Calculated properties

Q: What does HSE06-D3(BJ)//r2SCAN+rVV10 give for the reaction Ru(tmm)(CO)3 → Ru(tmm)(CO)2* + CO (Ru(tmm)(CO)3 = tricarbonyl(trimethylenemethane)ruthenium) at a full inhibitor layer of benzotriazole (bound by benzotriazole + OH* → C6H4N3* + H2O; 2.1 per nm²) on amorphous SiO2 with 4.1 OH per nm² (1.45 nm² cell) (remark: not checked against measurements; an unconfirmed saddle; one patch of a glass that a learned potential made; the slab has a lower form)?
A: The transition-state energy (relative to the separated reactants) is 1.42 eV, the activation barrier (from the adsorbed state) is 2.26 eV and the shift of the transition-state energy by the inhibitor (inhibited less uninhibited surface, each at its best site) is 0.48 eV.